DFT results

Formula & Symmetry & System & Functional & Calculated largest eigenvalue gap in the neighborhood of the Fermi level [eV] & Calculated gap between the highest occupied and lowest unoccupied levels [eV] \\
\hline
tin silicide SnSi₁₁ & P31m & neutral interstitial H atom, 36-atom cell & HSE06 & 0.424 & 0.000 \\